Calculated properties

DFT (r2SCAN) predicts that Ca5SnS6 (C2/m) has a band-gap shift per unit pressure of -78.9 meV/GPa, a calculated band gap volume deformation potential of 4.80 eV, a calculated V(∂E_g^dir/∂V) of 4.61 eV and a bulk modulus of elasticity of 60.8 GPa. DFT (r2SCAN) predicts that LaPtAlO₆ (P312, No. 149) has a band-gap shift per unit pressure of -8.6 meV/GPa, a calculated band gap volume deformation potential of 1.26 eV, a calculated V(∂E_g^dir/∂V) of 1.83 eV, a fractional change in magnetic moment per fractional change in volume of 0.43 and a bulk modulus of elasticity of 147 GPa. r²SCAN+rVV10 gives CsSbS6 (P21/c) a band-gap shift per unit pressure of -186 meV/GPa, a calculated band gap volume deformation potential of 2.73 eV and a bulk modulus of elasticity of 14.7 GPa. DFT (r2SCAN) gives weberite-type Ag₂MgInF₇ a band-gap shift per unit pressure of -32.8 meV/GPa, a calculated band gap volume deformation potential of 2.36 eV, a calculated V(∂E_g^dir/∂V) of 2.35 eV and a bulk modulus of elasticity of 72.1 GPa. r²SCAN+rVV10 gives Cs₂Sn(NH₂)₆ (P3̄, No. 147) a band-gap shift per unit pressure of 210 meV/GPa, a calculated band gap volume deformation potential of -3.69 eV, a calculated V(∂E_g^dir/∂V) of -3.69 eV and a bulk modulus of elasticity of 17.6 GPa. r²SCAN+rVV10 predicts that C₁₄H₂₂Cu₃O₁₆S₂ (P1̄, No. 2) has a band-gap shift per unit pressure of -107 meV/GPa, a calculated band gap volume deformation potential of 1.97 eV, a calculated V(∂E_g^dir/∂V) of 1.97 eV, a fractional change in magnetic moment per fractional change in volume of 0.05 and a bulk modulus of elasticity of 18.4 GPa. DFT (r2SCAN) gives CdSiN₂ (I4̄2d, No. 122) a band-gap shift per unit pressure of 30.3 meV/GPa, a calculated band gap volume deformation potential of -5.81 eV, a calculated V(∂E_g^dir/∂V) of -5.43 eV and a bulk modulus of elasticity of 192 GPa. r²SCAN+rVV10 gives PdCr(NH₃)₄O₄ (I4₁/amd, No. 141) a band-gap shift per unit pressure of -91.3 meV/GPa, a calculated band gap volume deformation potential of 3.04 eV, a calculated V(∂E_g^dir/∂V) of 2.88 eV and a bulk modulus of elasticity of 33.3 GPa. r²SCAN+rVV10 predicts that PtSeO₃ (P2₁/m, No. 11) has a band-gap shift per unit pressure of -22.4 meV/GPa, a calculated band gap volume deformation potential of 0.54 eV, a calculated V(∂E_g^dir/∂V) of -0.37 eV and a bulk modulus of elasticity of 24.0 GPa. DFT (r2SCAN) gives Ra2LaNbO6 (C2/m) a band-gap shift per unit pressure of 12.5 meV/GPa, a calculated band gap volume deformation potential of -1.60 eV, a calculated V(∂E_g^dir/∂V) of -2.98 eV and a bulk modulus of elasticity of 128 GPa. r²SCAN+rVV10 predicts that Sr₃TeS₂ (Immm, No. 71) has a band-gap shift per unit pressure of -55.3 meV/GPa, a calculated band gap volume deformation potential of 2.56 eV, a calculated V(∂E_g^dir/∂V) of 2.04 eV and a bulk modulus of elasticity of 46.2 GPa. DFT (r2SCAN) gives In₂HfO₅ (Pnma, No. 62) a band-gap shift per unit pressure of 27.7 meV/GPa, a calculated band gap volume deformation potential of -4.44 eV and a bulk modulus of elasticity of 160 GPa. r²SCAN+rVV10 predicts that C₁₅H₁₅FN₂OS (Cc, No. 9) has a band-gap shift per unit pressure of -138 meV/GPa, a calculated band gap volume deformation potential of 1.64 eV, a calculated V(∂E_g^dir/∂V) of 1.84 eV and a bulk modulus of elasticity of 11.9 GPa. DFT (r2SCAN) gives Rb₂RuO₄ (Pnma, No. 62) a band-gap shift per unit pressure of -6.8 meV/GPa, a calculated band gap volume deformation potential of 0.16 eV, a calculated V(∂E_g^dir/∂V) of 0.14 eV, a fractional change in magnetic moment per fractional change in volume of 0.04 and a bulk modulus of elasticity of 24.2 GPa. r²SCAN+rVV10 gives C₅H₇N₅O₆ (P1̄, No. 2) a band-gap shift per unit pressure of -92.0 meV/GPa, a calculated band gap volume deformation potential of 2.00 eV, a calculated V(∂E_g^dir/∂V) of 2.00 eV and a bulk modulus of elasticity of 21.7 GPa. DFT (r2SCAN) predicts that Al₂Te₄O₁₁ (P2₁/c, No. 14) has a band-gap shift per unit pressure of -15.2 meV/GPa, a calculated band gap volume deformation potential of 0.95 eV, a calculated V(∂E_g^dir/∂V) of 1.26 eV and a bulk modulus of elasticity of 62.5 GPa. DFT (r2SCAN) gives ZnIn₂F₄ (I4/mmm, No. 139) a band-gap shift per unit pressure of -125 meV/GPa, a calculated band gap volume deformation potential of 3.63 eV, a calculated V(∂E_g^dir/∂V) of 3.41 eV and a bulk modulus of elasticity of 28.9 GPa. r²SCAN+rVV10 predicts that antiperovskite Rb₃OBr has a band-gap shift per unit pressure of 38.7 meV/GPa, a calculated band gap volume deformation potential of -0.81 eV, a calculated V(∂E_g^dir/∂V) of -0.81 eV and a bulk modulus of elasticity of 21.1 GPa. DFT (r2SCAN) predicts that Ag3SbS4 (Pmn21) has a band-gap shift per unit pressure of 6.2 meV/GPa, a calculated band gap volume deformation potential of -0.31 eV, a calculated V(∂E_g^dir/∂V) of -0.31 eV and a bulk modulus of elasticity of 50.4 GPa. DFT (r2SCAN) predicts that SrV₂O₆ (C2/c, No. 15) has a band-gap shift per unit pressure of 15.9 meV/GPa, a calculated band gap volume deformation potential of -0.44 eV, a calculated V(∂E_g^dir/∂V) of -0.31 eV and a bulk modulus of elasticity of 27.7 GPa. r²SCAN+rVV10 gives GaAl₂SnSe₆ (C2/c, No. 15) a band-gap shift per unit pressure of -108 meV/GPa, a calculated band gap volume deformation potential of 1.74 eV, a calculated V(∂E_g^dir/∂V) of 1.27 eV, a fractional change in magnetic moment per fractional change in volume of 0.79 and a bulk modulus of elasticity of 16.2 GPa. r²SCAN+U predicts that NiTiO₃ (P1, No. 1) has a band-gap shift per unit pressure of -12.6 meV/GPa, a calculated band gap volume deformation potential of 2.52 eV, a calculated V(∂E_g^dir/∂V) of 2.53 eV, a fractional change in magnetic moment per fractional change in volume of 0.08 and a bulk modulus of elasticity of 200 GPa. r²SCAN+U predicts that Sr3Fe3NbSi2O14 (P321) has a band-gap shift per unit pressure of -6.8 meV/GPa, a calculated band gap volume deformation potential of 0.65 eV, a calculated V(∂E_g^dir/∂V) of 0.39 eV, a fractional change in magnetic moment per fractional change in volume of 0.08 and a bulk modulus of elasticity of 96.4 GPa. r²SCAN+U predicts that NdVO₃ (P1̄, No. 2) (remark: 4f levels left out; 4f moments left out) has a band-gap shift per unit pressure of -7.0 meV/GPa, a calculated band gap volume deformation potential of 1.29 eV, a calculated V(∂E_g^dir/∂V) of 1.26 eV, a fractional change in magnetic moment per fractional change in volume of 0.30 and a bulk modulus of elasticity of 185 GPa.